Computed values

Q: What does HISS give for interstitial C near the interface of nitrided SiO2 on the polar faces of 4H-SiC (5.6 Å into the amorphous SiO2 from interface 1, the Si face, (0001), of 4H-SiC against nitrided SiO2, bonded to 1 O + 1 Si at charge +2, bonded to 1 O + 2 Si at charge -1) (remark: one site in one model; shallow levels aren't counted; includes a wider rearrangement of the stack)?
A: The favoured charge state with the Fermi energy at the 4H-SiC VBM is 1 e and the q at E_F = E_CBM (4H-SiC) is -1 e.